First-principles data

Q: What does r²SCAN+rVV10 give for monoclinic Ba$_3$Sb$_2$S$_7$ [C2/c]?
A: The volume is 28.9 Å^3/atom.